Q: What does GLLB-SC give for orthorhombic In<sub>2</sub>AlP<sub>2</sub>As in Imm2 (ε_[010] = -2%, uniaxial)?
A: The directionally averaged hole effective mass (harmonic mean) is 0.260 mₑ.

Task: estimate the MACE-MPA-0 (machine-learned potential) result for cubic Ba<sub>2</sub>YPaO<sub>6</sub> in Fm-3m.
Answer: formation energy -3.49 eV atom⁻¹